Calculated properties

compound  system  theory  remark  result
a-InGaZnO4 (low density, 5.24 g/cc)  Ga atom (bonded to 4 O at 1.81 to 1.90 Å), non-defective cell, melt-quench realization 6  r2SCAN with semicore states  such values missed their lab check; a learned potential made the glass  quadrupole coupling C_Q of ⁷¹Ga -16.7 MHz
Ga2O3 (amorphous)  Ga atom (bonded to 4 O; 1.91 Å from the defect) at an O vacancy (charge +2; the missing O was bonded to 3 Ga; nearest metals Ga at 1.9 Å, Ga at 2.0 Å, Ga at 2.1 Å, Ga at 2.7 Å and Ga at 2.9 Å)  HSE06 on r2SCAN geometries  such values missed their lab check; a learned potential made the glass; the sign means little, as η is near 1  quadrupole coupling C_Q of ⁷¹Ga -14.5 MHz
In-Ga-Zn oxide (amorphous, 2:2:1 metal atomic ratio)  Ga atom (bonded to 4 O; to 5 O without the defect; 3.69 Å from the defect) at interstitial H (charge -1; as a hydroxyl; nearest metals Ga at 2.3 Å, In at 2.5 Å, In at 2.7 Å, In at 2.9 Å and Zn at 3.2 Å)  r²SCAN  such values missed their lab check; a learned potential made the glass; metals trap two of the electrons, and in HSE06 such forms are almost never as stable as charge +1  quadrupole coupling C_Q of ⁷¹Ga -17.4 MHz; field-gradient asymmetry η 0.53